DFT results

Calculations on the intermediate in the aqueous cleavage of the Si-Si bond of Si(SiH3)2(OH)-SiH3 (a cluster model of silicon) by HF (2 further explicit waters, etchant at 1 mol/L, associative path; at this point: adduct) with B3LYP-D4/C-PCM yield a d(Si–Si) for the bond to the leaving group of 2.356 Å, a silicon–fluorine distance in the new bond of 1.826 Å and a ∠(new bond, bond to LG) of 90 deg.

With RPBE//rev-vdW-DF2, we obtain for the reaction MoO(NH2)Cl* → MoO(HCl)(NH)* on Mo/N-terminated β-Mo2N(001) (remark: this method puts whole depositions too far uphill) a reaction energy with each species adsorbed separately of 1.59 eV.